crystal  system  theory  remark  result
the aqueous cleavage of the Ge-O bond of Ge(OH)3-OGe(OH)3 (a cluster model of GeO2) by acid hydrolysis with H3O⁺  4 further explicit waters, etchant at 1 mol/L, associative path  LC-ωPBE-D3(BJ)/SMD//B3LYP-D4  this method missed its lab check; probably too high, as the hydronium must stay beside the bond  Gibbs free energy of the reactant complex relative to the separated reactants at 25 °C 19.2 kJ/mol; first transition-state free energy referenced to the reactants at infinite separation (germanium–oxygen bond formation, 25 °C) 45.2 kJ/mol; Gibbs energy change from the separated reactants to the first intermediate (adduct) at 25 °C 40.0 kJ/mol; Gibbs free energy of the second intermediate (adduct) relative to the separated reactants at 25 °C 42.7 kJ/mol; relative free energy ΔG of the adduct INT3 at 25 °C with the separated reactants as reference 48.4 kJ/mol; G(TS4) − G(separated reactants) for Ge-O cleavage at 25 °C 50.5 kJ/mol
the aqueous cleavage of the Al-Sb bond of AlCl2(H2O)-SbH2 (a cluster model of AlSb) by HBr  3 further explicit waters, etchant at 1 mol/L, its parts already together, direct path with no adduct  PBE0-D3(BJ)/SMD//B3LYP-D4  this method missed its lab check; includes the metal's uptake of water; the metal may hold too few waters  Gibbs free energy of the reactant complex relative to the separated reactants at 25 °C 5.5 kJ/mol; TS1 Gibbs energy minus the sum of the isolated reactant Gibbs energies (H transfer, T = 25 °C) 35.1 kJ/mol; G(intermediate) − G(separated reactants) at 25 °C (bond intact, no new metal-bound group other than water) -43.5 kJ/mol; Gibbs energy of TS II relative to the separated reactants, Al–Br bond formation and Al–Sb bond cleavage, 25 °C 5.2 kJ/mol; G_rel of the product complex (25 °C, reference: infinitely separated reactants) -58.0 kJ/mol
aqueous Ge-O scission with HF2⁻ as the etching species (Ge(OH)3-OGe(OH)3 cluster for GeO2)  6 further explicit waters, etchant at 1 mol/L, associative path  ωB97M-V/C-PCM//B3LYP-D4  this method missed its lab check  Gibbs free energy of the reactant complex relative to the separated reactants at 25 °C 17.8 kJ/mol; first transition-state free energy referenced to the reactants at infinite separation (germanium–fluorine bond formation, 25 °C) 14.3 kJ/mol; Gibbs energy change from the separated reactants to the first intermediate (adduct) at 25 °C -2.0 kJ/mol; Gibbs free energy of the second transition state (H transfer) relative to the separated reactants at 25 °C 9.2 kJ/mol; Gibbs free energy of the second intermediate (adduct) relative to the separated reactants at 25 °C 5.1 kJ/mol; G_rel of the product complex (25 °C, reference: infinitely separated reactants) -27.7 kJ/mol
the aqueous cleavage of the B-O bond of B(OH)2-OSi(OH)3 (a cluster model of borosilicate glass) by H3PO4  6 further explicit waters, etchant at 1 mol/L, associative path  LC-ωPBE-D3(BJ)/SMD//B3LYP-D4  this method missed its lab check  Gibbs free energy of the reactant complex relative to the separated reactants at 25 °C 11.1 kJ/mol; free energy of TS1 (B–O formation with H transfer) relative to the isolated reactants at 25 °C 43.3 kJ/mol; G_rel of the intermediate (adduct, 25 °C, separated reactants as reference) 27.6 kJ/mol; free-energy change from the separated reactants to the second transition state (B–O bond scission accompanied by hydrogen transfer) at 25 °C 58.7 kJ/mol; G_rel of the product complex (25 °C, reference: infinitely separated reactants) 40.7 kJ/mol
silicon–oxygen bond rupture by HF together with a second HF in water for the Si(CH3)(OH)2–OSiH3 cluster representing a low-k organosilicate  3 further explicit waters, etchant at 1 mol/L, its parts already together, associative path  ωB97M-V/SMD//B3LYP-D4  this method missed its lab check  Gibbs free energy of the reactant complex relative to the separated reactants at 25 °C 22.9 kJ/mol
the aqueous cleavage of the Si-C bond of SiF3-CH=CH2 (a cluster model of a low-k film, as made or after a plasma) by HF  3 further explicit waters, etchant at 1 mol/L, associative path  PBE0-D3(BJ)/SMD//B3LYP-D4  this method missed its lab check  Gibbs free energy of the reactant complex relative to the separated reactants at 25 °C 35.6 kJ/mol; G_rel of the intermediate (adduct, 25 °C, separated reactants as reference) 16.1 kJ/mol; ΔG(TS2) vs. separated reactants (Si–C scission, 2 H transfers, 25 °C) 102.9 kJ/mol; G_rel of the product complex (25 °C, reference: infinitely separated reactants) -67.4 kJ/mol
cleavage of the Si–Br bond in the Si(SiH3)3–Br cluster model of halogen-etched silicon by OH⁻ in aqueous solution  1 further explicit water, etchant at 1 mol/L, direct path with no adduct  ωB97M-V/C-PCM//B3LYP-D4  this method missed its lab check; with so few waters the separated reactants lie too high, so the etchant seems too reactive  Gibbs free energy of the reactant complex relative to the separated reactants at 25 °C 30.6 kJ/mol; G_rel of the product complex (25 °C, reference: infinitely separated reactants) -144.5 kJ/mol
reaction of Si(OH)3-NHSi(OH)3 (cluster model of silicon nitride) with HO2⁻ in water that cleaves the Si-N bond of the cluster while leaving the O-O bond of HO2⁻ intact  3 further explicit waters, etchant at 1 mol/L, associative path  PBE0-D3(BJ)/SMD//B3LYP-D4  this method missed its lab check  Gibbs free energy of the reactant complex relative to the separated reactants at 25 °C -22.5 kJ/mol; first transition-state free energy referenced to the reactants at infinite separation (silicon–oxygen bond formation, 25 °C) 22.0 kJ/mol; Gibbs energy change from the separated reactants to the first intermediate (adduct) at 25 °C 5.0 kJ/mol; Gibbs free energy of the second transition state (H transfer) relative to the separated reactants at 25 °C 25.2 kJ/mol; Gibbs free energy of the second intermediate (adduct) relative to the separated reactants at 25 °C -1.0 kJ/mol; ΔG(TS3, Si–N cleavage) vs. separated reactants at 25 °C 8.1 kJ/mol
Si–O bond cleavage by aqueous H2PO4⁻ at Si(OH)2-O in the Si(OH)2O(SiH2O) ring (a cluster model of strained SiO2)  3 further explicit waters, etchant at 1 mol/L, associative path  ωB97M-V/SMD//B3LYP-D4  this method missed its lab check  Gibbs free energy of the reactant complex relative to the separated reactants at 25 °C -0.1 kJ/mol; first transition-state free energy referenced to the reactants at infinite separation (silicon–oxygen bond formation, 25 °C) 5.1 kJ/mol; G_rel of the intermediate (adduct, 25 °C, separated reactants as reference) -16.5 kJ/mol; ΔG‡(TS2) with respect to the separated reactants for Si–O bond scission at 25 °C -6.2 kJ/mol; G_rel of the product complex (25 °C, reference: infinitely separated reactants) -97.2 kJ/mol
wet-etch step in which H3PO4 in water breaks the Si-N bond of the SiCN cluster model Si(OH)3-N(CH3)SiH3  3 further explicit waters, etchant at 1 mol/L, associative path  LC-ωPBE-D3(BJ)/SMD//B3LYP-D4  this method missed its lab check  Gibbs free energy of the reactant complex relative to the separated reactants at 25 °C 9.6 kJ/mol; first transition-state free energy referenced to the reactants at infinite separation (silicon–oxygen bond formation, 25 °C) 32.9 kJ/mol; G_rel of the intermediate (adduct, 25 °C, separated reactants as reference) -2.2 kJ/mol; G_rel of the product complex (25 °C, reference: infinitely separated reactants) -54.7 kJ/mol
Si–N bond cleavage by H3PO4 together with H3O⁺ in the silicon nitride cluster model Si(OH)2F-NHSiH3 in aqueous solution  3 further explicit waters, etchant at 1 mol/L, its parts already together, associative path  ωB97M-V/C-PCM//B3LYP-D4  this method missed its lab check  Gibbs free energy of the reactant complex relative to the separated reactants at 25 °C 22.6 kJ/mol; first transition-state free energy referenced to the reactants at infinite separation (silicon–oxygen bond formation, 25 °C) 27.6 kJ/mol; G_rel of the intermediate (adduct, 25 °C, separated reactants as reference) 7.5 kJ/mol; ΔG‡ of TS2 (Si–N scission with 2 H transfers, 25 °C) measured from the separated reactants 29.4 kJ/mol; G_rel of the product complex (25 °C, reference: infinitely separated reactants) -40.8 kJ/mol
wet-etch step in which HCl in water breaks the Al-N bond of the AlN cluster model Al(OH)2(H2O)-NH2  3 further explicit waters, etchant at 1 mol/L, its parts already together, a path on which the metal first binds the new group  ωB97M-V/C-PCM//B3LYP-D4  this method missed its lab check; includes the metal's uptake of water; the metal may hold too few waters  Gibbs free energy of the reactant complex relative to the separated reactants at 25 °C -32.3 kJ/mol; free energy of TS1 (Al–Cl formation with H transfer) relative to the isolated reactants at 25 °C -13.8 kJ/mol; Gibbs free energy of the intermediate (bond intact, new non-water ligand on the metal) relative to the separated reactants at 25 °C -28.4 kJ/mol; ΔG‡(TS2) with respect to the separated reactants for Al–N bond scission at 25 °C 7.2 kJ/mol; G_rel of the product complex (25 °C, reference: infinitely separated reactants) -47.2 kJ/mol